DFT results

Task: estimate the DFT-PBEsol result for a (100) slab of CuBaGe3 (about 9 Å thick (on the ordered crystal's own axes), with Au for the outermost Cu) (remark: doubtful).
Answer: density of states within about 0.2 eV of the Fermi energy 0.285 states/eV per atom